At the r2SCAN level, monoclinic Sr8AuIn2 (C2/m, No. 12) shows a plasma frequency of 1.36 eV, a rms Fermi velocity of 2.13 ×10⁵ m/s, a resistivity times mean free path of 61.5 ×10⁻¹⁶ Ω m², a lowest plasma frequency of 1.10 eV, a highest plasma frequency of 1.68 eV and a resistivity times mean free path along best axis of 43.5 ×10⁻¹⁶ Ω m².
At the r2SCAN level, tetragonal Sr4Cu (I4/m, No. 87) shows a plasma frequency of 2.80 eV, a rms Fermi velocity of 3.90 ×10⁵ m/s and a spin polarisation of current of -5 %.